First-principles data

| formula | space group | system | theory | remark | result |
|---|---|---|---|---|---|
| diamond-cubic germanium | Fd-3m, No. 227 | point defect Li_Ge, -1 charge state with 2 unpaired e⁻, excluding scattering by free carriers | r2SCAN + T-matrix and Boltzmann transport | this method missed its lab check on dopants that give free carriers; leaves out scattering by the defect's spin or reorientation; rough, as its electronic state depends on the k-points; rough, as an atom is too loosely held to be harmonic | defect concentration nd that lowers κL by 10% at 300 K 3.1e+18 cm^-3; defect concentration nd that lowers κL by 50% at 300 K 5.5e+19 cm^-3 |
| amorphous 1:1:2 indium-gallium-zinc oxide | - | O atom (bonded to 1 Ga and 2 Zn; 2.74 Å from the defect) at interstitial H (charge -1; as H on metal; nearest metals Zn at 1.7 Å, In at 2.0 Å, Zn at 2.5 Å, Ga at 3.1 Å and Zn at 3.1 Å) | r2SCAN meta-GGA | not checked against measurements; a learned potential made the glass; usually not the lowest form at this charge; without the cell's charged background, about 0.2 eV higher per unit of positive charge; with the core hole its sign may differ | O 1s BE shift (initial state only) vs. mean O BE of the defect-free film -0.32 eV; initial-state contribution to the O 1s binding energy shift, referenced to the same atom with no defect present -0.14 eV |
| SiO adsorbed on Mo(110) already carrying 10.7 O adatoms per square nanometre | - | 1.12 nm² of surface per periodic cell | rev-vdW-DF2 | the layer has a lower arrangement that the search missed | shortest O-Mo distance (adsorbate O, surface Mo) 2.09 angstrom; shortest Si-Mo distance (adsorbate Si, surface Mo) 2.65 angstrom; length of the O–Si bond in the adsorbed state 1.75 angstrom |
| Sn-site Ga in free-standing 1T-SnS2 single layer | - | - | dielectric-dependent range-separated hybrid r2SCAN | one charge is never the lowest in HSE06 (negative U); such values missed their lab check | (0/+1) defect level above the top of the valence band 1.86 eV; (0/+1) defect level below the bottom of the conduction band 1.73 eV; (+1/0) charge transition level relative to the vacuum level -6.17 eV; (-1/0) defect level above the top of the valence band 1.30 eV; (-1/0) defect level below the bottom of the conduction band 2.28 eV; (0/-1) charge transition level relative to the vacuum level -6.72 eV |
| IGZO | P2/m, No. 10 | (Li_Zn + N_O) complex, Ga and Zn ordered in rows, charge -1, spin 1/2, on the O site with 2 Ga and 2 Zn at a mean 2.03 Å, about Cs symmetry, nucleus: O with 1 Zn at 2.05 Å and 3 In at 2.15 Å, 2.9 Å from the atom with the most spin | r2SCAN on HSE06 geometries | in a test radical the isotropic part was over 25% off the all-electron value | isotropic ¹⁷O hyperfine constant A_iso -8.42 MHz; anisotropic part b of the ¹⁷O hyperfine interaction (A∥ = a_iso + 2b) -3.89 MHz |
| 4H-silicon carbide | - | (B_C + O_i) complex, 4H polytype, charge 0, spin 1/2, on the hexagonal site of C, about Cs symmetry, nucleus: Si with 3 C at 1.87 to 1.89 Å and 1 B at 1.89 Å, 1.89 Å from the atom with the most spin, mean of 2 alike | r2SCAN on HSE06 geometries | this charge is never the stable one | spin density integrated over the atom's Voronoi cell 0.010 electrons |
| HfO2(-111) (monoclinic, hydroxylated, 2.3 terminal OH nm⁻² + 2.3 bridging OH nm⁻²) | - | surface Hf atom (bonded to 6 O, and to O of the adsorbate; 1.5 Å below the adsorbate-free surface's top heavy atom) beside the adsorbed product of the step O-H* + Hf(MeCp)2Me(OMe) → O-Hf(MeCp)2(OMe)* + CH4, adsorbed at a surface density of 0.76 × 10¹⁴ per cm² | HSE06 ΔSCF on r2SCAN+rVV10 geometries | its lab check passed, but had no case like this; its calibration, in a metal, may not carry over; the product may have lower forms; less sure for a transition metal in a compound | hafnium 4f7/2 ionisation energy referred to the adsorbate-free surface's vacuum level after calibration against a single measured line 21.51 eV |
| Sc3MgRu2 | P4/mmm, No. 123 | - | GGA-PBEsol | - | unit cell dimension a 3.2071 angstrom; c-axis lattice parameter 10.7428 angstrom |
| pair of neutral Na and Mo atoms in vacuum | - | lowest electronic state found, positive when Mo carries the partial positive charge | scalar-relativistic r2SCAN | - | permanent dipole moment (PDM) at R = 0.5 Å 1.05 D; permanent dipole moment (PDM) at R = 0.6 Å 1.93 D; permanent dipole moment (PDM) at R = 0.7 Å 1.70 D; permanent dipole moment (PDM) at R = 0.8 Å 1.18 D; permanent dipole moment (PDM) at R = 0.9 Å -0.55 D; permanent dipole moment (PDM) at R = 1 Å -0.88 D |
| loss of H⁺ from HCN to give CN⁻ in water | - | ligand, in any protonation state: cyanide | ωB97M-V/SMD//B3LYP-D4 with 12 explicit outer waters | the method's mean absolute error on like measurements is 1.1 log units | −log₁₀ Ka (T = 25 °C) 6.1; standard molar Gibbs energy of reaction at 25 °C 34.9 kJ mol⁻¹ |
| iridium | Fm-3m, No. 225 | free-standing [100] nanowire (d = 1 nm), 21 atoms per period | RPBE on rescaled r2SCAN geometries | - | Fermi-level DOS per atom 0.890 states/(eV atom) |
| slab model of the monoclinic ZrO2 (-111) surface (P21/c, free-standing, 8 cation layers) | - | 4 H2O adsorbed on each surface per 44 Å² cell | one-shot HSE06 on r2SCAN+rVV10 orbitals and geometries | not checked against measurements | formation energy relative to monoclinic P21/c bulk and gas-phase H2O at 0 K -52.0 meV per cation |